Calculated properties

fcc Cu symmetric tilt Σ5 (310)/[001] GB with Al solute, solute on the Cu site 2.1 Å away from the interface plane, boundary area of 0.81 nm² per solute atom
functional: r²SCAN
remark: this method missed its lab check
segregation energy ΔE_seg from a bulk Cu substitutional site (negative if bound): -0.01 eV

Ta at the Cu/TiN coincidence phase boundary with (111) planes facing each other and N-terminated TiN, substituting on the most open Cu site, one solute atom per 0.66 nm², matched at 4:3 surface cells, rotated by 30°, TiN strained by -2.4% and -2.4%
functional: r²SCAN
remark: not checked against measurements; an idealized interface, with no sites tried inside the TiN; the two sides sheared, so it depends on the coverage
segregation energy ΔE_seg from a bulk Cu substitutional site (negative if bound): -0.01 eV